formula  space group  case  method  remark  result
orthorhombic ScZnIn2  No. 63  neutral V_In center, cell size N_atoms = 32  HISS  -  density of states within about 0.4 eV of the Fermi level 0.365 states/eV per atom
Pt3Se4Te2  R3  -  r²SCAN+D3(BJ)  -  density of states within about 0.4 eV of the Fermi level 0.290 states/eV per atom
tetragonal Hf5Zr2C7  No. 139  N_C center (next to 2 Hf and 4 Zr), dopant: N, 7.14%  HISS  -  density of states within about 0.4 eV of the Fermi level 0.088 states/eV per atom
orthorhombic Ca2Ni3GaSi4  No. 21  -  rev-vdW-DF2  -  density of states within about 0.4 eV of the Fermi level 0.403 states/eV per atom
hexagonal ordered Hf0.5Zr0.5As0.5P0.5  No. 187  Se_P center, substitution level 1/8  r²SCAN+SOC  -  density of states within about 0.4 eV of the Fermi level 0.285 states/eV per atom
tetragonal Nb5Te4  No. 87  -  HSE  -  density of states within about 0.4 eV of the Fermi level 0.442 states/eV per atom
tetragonal Pd8Zn2P  No. 123  -  r²SCAN  -  density of states within about 0.4 eV of the Fermi level 0.631 states/eV per atom
Hf2TiTe6  -  two-dimensional crystal  GGA-PBEsol  doubtful  density of states within about 0.4 eV of the Fermi level 0.353 states/eV per atom
rhombohedral Ca2Pd3Bi  No. 166  neutral H_i center, cell size N_atoms = 24  r²SCAN  -  density of states within about 0.4 eV of the Fermi level 0.415 states/eV per atom
tetragonal Ti4ZnAl11  No. 99  -  rSCAN  -  density of states within about 0.4 eV of the Fermi level 0.338 states/eV per atom
tetragonal SrRhCoSn2  No. 129  -  BEEF-vdW  -  density of states within about 0.4 eV of the Fermi level 0.752 states/eV per atom
tetragonal PtNi3Al4  No. 139  Cd_Al center, substitution level 1/16  HSE  -  density of states within about 0.4 eV of the Fermi level 0.328 states/eV per atom
tetragonal Hf2Ir  No. 140  Ag_Ir center, dopant: Ag, 25%  rev-vdW-DF2  -  density of states within about 0.4 eV of the Fermi level 1.096 states/eV per atom
rhombohedral TiMoC  No. 160  Cr_Mo center (site 2 of 2), substitution level 1/8  HISS  -  density of states within about 0.4 eV of the Fermi level 0.440 states/eV per atom
orthorhombic ZrTi2N4  No. 63  -  r²SCAN+rVV10  -  density of states within about 0.4 eV of the Fermi level 0.075 states/eV per atom
triclinic Sn3SbBi3  No. 2  neutral V_Bi center (next to 2 Bi, 1 Sb and 3 Sn), cell size N_atoms = 28  optB88-vdW  -  density of states within about 0.4 eV of the Fermi level 0.563 states/eV per atom
tetragonal Ni4AgAl5  No. 123  neutral V_Ag center, cell size N_atoms = 40  MS0  -  density of states within about 0.4 eV of the Fermi level 0.363 states/eV per atom
monoclinic Au5Ag5Sn2  No. 12  In_Sn center, substitution level 1/6  HSE  -  density of states within about 0.4 eV of the Fermi level 0.245 states/eV per atom
tetragonal La2Ir4ZnGe3  No. 115  neutral H_i center, cell size N_atoms = 30  GGA-PBEsol  doubtful: this method may have relaxed the cell to another structure than the given one  density of states within about 0.4 eV of the Fermi level 0.503 states/eV per atom
tetragonal MgLa2Cu3Zn4  No. 115  neutral Cu_Mg center, cell size N_atoms = 40  DFT-LDA  -  density of states within about 0.4 eV of the Fermi level 0.706 states/eV per atom
tetragonal Nb2MoSi2  No. 127  -  MS0  -  density of states within about 0.4 eV of the Fermi level 0.583 states/eV per atom
Heusler Co2MnGa  -  Hf_Mn center, dopant: Hf, 12.5%  DFT-LDA  -  density of states within about 0.4 eV of the Fermi level 0.707 states/eV per atom; spin polarisation near the Fermi level 54.10 %; net spin moment of the cell 29.45 μB; largest spin moment on one atom 2.674 μB
tetragonal Nb2WGe2  No. 127  -  GGA-PBEsol  -  density of states within about 0.4 eV of the Fermi level 0.616 states/eV per atom; shear modulus (Hill average) 105.2 GPa; Young's modulus (Hill average) 270.5 GPa; elastic constant C11 343.5 GPa; elastic constant C12 164.4 GPa; elastic constant C13 152.8 GPa
tetragonal ordered LaRh2Ge1.5Si0.5  No. 115  -  MS-B86bl  -  density of states within about 0.4 eV of the Fermi level 0.585 states/eV per atom
trigonal Zr6ZnSb2  No. 157  neutral V_Zr center (11-fold site), cell size N_atoms = 27  HSE  -  density of states within about 0.4 eV of the Fermi level 0.627 states/eV per atom
tetragonal Cu2Sn  No. 129  In_Sn center, substitution level 1/8  GGA-PBEsol  -  density of states within about 0.4 eV of the Fermi level 0.316 states/eV per atom
orthorhombic Nb6Ta5Ti  No. 71  -  GGA-PBEsol  -  density of states within about 0.4 eV of the Fermi level 1.447 states/eV per atom
Ru2PtNiAl4  Pmm2  -  r²SCAN  -  density of states within about 0.4 eV of the Fermi level 0.264 states/eV per atom
hexagonal MnFe6Ga  No. 187  -  GGA-PBEsol  doubtful  density of states within about 0.4 eV of the Fermi level 1.022 states/eV per atom; spin polarisation near the Fermi level 2.04 %; shear modulus (Hill average) 107.2 GPa; Young's modulus (Hill average) 269.4 GPa; elastic constant C11 319.7 GPa; elastic constant C12 117.5 GPa
hexagonal LuIr3B2  No. 191  Sc_Lu center, substitution level 1/6  GGA-PBEsol  -  density of states within about 0.4 eV of the Fermi level 0.338 states/eV per atom
cubic HfRhPdSn  No. 216  neutral V_Hf center, cell size N_atoms = 32  GGA-PBEsol  -  density of states within about 0.4 eV of the Fermi level 0.606 states/eV per atom
tetragonal ZrIn3  No. 139  neutral V_In center (site 1 of 2), cell size N_atoms = 36  GGA-PBEsol  -  density of states within about 0.4 eV of the Fermi level 0.492 states/eV per atom